Calculated properties

| Crystal | Space group | System | Functional | Remark | Result |
|---|---|---|---|---|---|
| rhombohedral In₂PbBr₆ | R3, No. 146 | Hg atom occupying an In lattice site (site 1 of 2), 1 in 8 | HSE06 | - | calculated largest E_g near the Fermi energy 2.184 eV; calculated HOMO-LUMO gap 0.000 eV; net spin magnetic moment per cell 1 μB; maximum spin magnetic moment on a single atom 0.128 μB |
| tetragonal ScV₃Ru₄ | P4/mmm, No. 123 | - | r²SCAN | - | V/N 13.9 A^3/atom |
| orthorhombic cadmium diarsenide (CdAs₂) | Pna2₁, No. 33 | (1 0 0)-oriented surface, 10.3 Å film | r²SCAN | - | electron affinity (EA) 3.46 eV |
| orthorhombic Cd₂HgSeTe₂ | Cmc2₁, No. 36 | (0 1 0)-oriented surface, 11.7 Å film | PBEsol+D3 | - | electron affinity (EA) 4.31 eV |
| K2SiH6 | P-3m1 | - | PET-OMAD-S (machine-learned potential) | - | bulk modulus K 19 GPa |
| TiNiCu4Al2 | Pmmm | neutral Ni-on-Al antisite (next to 2 Al, 8 Cu and 2 Ti), 32-atom cell | PBEsol | - | electronic density of states near the Fermi level (within about 0.4 eV) 0.623 states/eV per atom |
| HfIrCoAl | F-43m | (110) surface, 8.7 Å film | HISS | - | calculated band gap E_g 0.00 eV |
| rhombohedral BaSrTe₂ | R3̄m, No. 166 | (112̄0)-oriented surface, 9.6 Å film | PBEsol | - | electron affinity (EA) 2.62 eV |
| rhombohedral Fe₃Ga₂ | R3̄m, No. 166 | (101̄1)-oriented surface, 13.5 Å film | PBEsol | - | electronic density of states near the Fermi level (within about 0.2 eV) 0.751 states/eV per atom; DOS spin polarization near E_F -28.49 %; maximum spin magnetic moment on a single atom 2.668 μB |
| orthorhombic Ta₂WCo₅ | Pmmm, No. 47 | - | r²SCAN | - | length of lattice vector a 3.619 angstrom; lattice constant b 3.655 angstrom; lattice parameter c 7.592 angstrom; calculated density 13.90 g/cm^3; average distance from each atom to its closest neighbor 2.547 angstrom; mean W–neighbor distance (12 nearest neighbors) 2.663 angstrom |
| Pd3In7 | Im-3m | Au substituting for Pd, 1 in 12 | HSE06 | doubtful | electronic density of states near the Fermi level (within about 0.4 eV) 0.182 states/eV per atom |
| cubic Li₉NS₃ | Pm3̄m, No. 221 | neutral N on the S site, 52-atom cell, from the pure elements | HSE06 | - | formation energy E_f 5.10 eV |
| Mn5Si3-type Zr₅Si₃ | P6₃/mcm, No. 193 | Ta atom occupying a Zr lattice site (8-fold site), 1 in 20 | HSE06 | - | electronic density of states near the Fermi level (within about 0.4 eV) 0.376 states/eV per atom |
| tetragonal Ca₂Cu₄GaSi₃ | P4̄m2, No. 115 | neutral Ca on the Cu site (site 1 of 3), 30-atom cell | HSE06 | - | electronic density of states near the Fermi level (within about 0.4 eV) 0.312 states/eV per atom |
| Mg3Ag3Zn2 | Immm | (100) surface, 6.7 Å film | r²SCAN | - | average distance from each atom to its closest neighbor 2.680 angstrom; z_max − z_min of the slab's atomic positions 6.194 angstrom; minimum nearest-neighbour distance 2.603 angstrom |
| ScInS2 | - | (11-20) film, about 7 Å thick (on the ordered crystal's own axes), with Te for the outermost S | HSEsol | - | calculated min. direct gap 1.424 eV |